a Si vacancy near the interface of Al2O3 on 4H-SiC(0001), 4.0 Å into the 4H-SiC from interface 2, the C face, (000-1), of 4H-SiC against Al2O3, at a site bonded to 4 C by HSE06 (remark: one site in one model; one charge is only metastable; the defect moves or rebonds away from this site; includes a wider rearrangement of the stack; involves a charge that breaks a bond of the interface's own; not converged with the cell's size; a broken-symmetry spin state; this method missed its lab check) → Et − Ev (-1/-2), 4H-SiC -0.24 eV, E_CBM − ε(-1/-2) in 4H-SiC 3.38 eV, -1/-2 CTL referenced to the VBM of amorphous Al₂O₃ 2.29 eV, thermodynamic transition level (-1/-2), energy below the conduction band minimum of amorphous Al₂O₃ 3.15 eV
alpha-quartz GeO2 (space group P3121), Sn migration by the interstitial mechanism, path: the lowest for long-range travel along one line, charge +4 by GGA-PBEsol (remark: depends on the cell's size; a rival form or path lies close; not checked against measurements) → lowest principal value of the elastic dipole difference, saddle point minus orientation-averaged ground state (positive = expansive) -4.3 eV, middle eigenvalue of ΔP = P_saddle − ⟨P_ground state⟩, with ⟨ ⟩ the average over orientations (positive for lattice expansion) 2.4 eV, max. principal value of the migration dipole tensor, transition state minus orientational average of the ground state (> 0 for expansion) 4.1 eV
the reaction SiHCl* → SiCl* + H* on Rh(100) by rev-vdW-DF2 (remark: not checked against measurements) → reaction energy relative to isolated adsorbed species, without coadsorbate interactions -1.23 eV
CCCHCHO* + O* → CCCHCO* + OH* step on the (100) surface of Ir by r²SCAN+rVV10//rev-vdW-DF2 (remark: the same calculation in rev-vdW-DF2 missed its lab check) → activation energy relative to the separately adsorbed reactants 1.40 eV